Simulation summary

Formula; Space group; System; Method; δ(Sb) relative to InSb [mm/s]; Mössbauer quadrupole coupling of antimony [mm/s]; Electric field gradient Vzz at Sb [×10²¹ V/m²]; Asymmetry parameter of the electric field gradient at Sb
Ca5Sb3; P63/mcm; Mössbauer hyperfine parameters of 121Sb; r²SCAN+rVV10; 1.41; 2.00; 4.55; 0.99
In3SbTe2; Immm; 121Sb Mössbauer spectrum; r²SCAN+rVV10; -0.63; 1.33; -3.04; 0.86